Calculations on calcium cerium rhenium hydride (CaCeReH6) (F-43m, cubic) with DFT-HSE06 yield a computed electronic band gap of 2.6 eV. With DFT-r2SCAN, we obtain for A15 Mo3Sn (Pm-3n) a ΔHf of 0.1 eV atom⁻¹. With DFT-r2SCAN, we obtain for ordered CuGa0.5Al0.5O2 (P-3m1, trigonal) a net magnetization of 0.0 μ_B/atom. Calculations on Sr3Al5 (P63/mmc) with DFT-r2SCAN yield a shear modulus of elasticity of 30 GPa and a Young's modulus E of 74 GPa. Calculations on tantalum chromium silicide (Ta2Cr3Si) (P63/mmc, hexagonal) with optB88-vdW yield a volume of 14 Å³/atom. Calculations on a (001)-oriented surface of Ta-Ni compound Ta5Ni (C2/m, monoclinic) with DFT-r2SCAN (remark: on the Ta side of (001), next to Ta) yield a CH4 dissociation barrier relative to the adsorbed molecule at the r2SCAN level of 0.59 eV, a dissociative adsorption barrier of gas-phase CH4 (r2SCAN) of 0.436 eV, a r2SCAN final-state (FS) energy of CH4 split into neighbouring adsorbates of -1.16 eV and a r2SCAN transition-state energy for CH4 dissociation of 0.44 eV. Calculations on the Hf-Ir-In compound Hf3Ir2In3 (P-62m, hexagonal) with DFT-r2SCAN yield a Wulff shape elongation of 1, a Wulff shape flatness of 1.03, a fractional area of the dominant set of symmetry-equivalent faces on the Wulff polyhedron of 51 %, a ⟨γ⟩_Wulff of 1.616 J/m^2, an E_f of a 5 nm nanoparticle of -0.441 eV atom⁻¹ and a Wadell sphericity of the Wulff polyhedron of 0.95. Calculations on the Hf-Ag-Be-Sn compound Hf20Ag3BeSn12 (P-31m, trigonal) with DFT-r2SCAN yield a net magnetization of 0.0 μ_B/atom. With DFT-r2SCAN, we obtain for neutral Va_N in gallium hafnium nitride (GaHf4N3) (P63/mmc, hexagonal) (nitrogen-rich environment) a ΔEf of 3.7 eV. Calculations on the (111) surface of GeC6As2H18Cl4 (P21/c) with r2SCAN+rVV10 yield a surface formation energy of 0.1 J/m^2. With DFT-r2SCAN, we obtain for the Mn-Co-Ga compound Mn2Co3Ga (Cmmm, orthorhombic) a volume of 12 Å³/atom. Calculations on yttrium hafnium oxide (Y2HfO5) (Cmcm, orthorhombic) with DFT-r2SCAN yield an incompressibility of 153 GPa.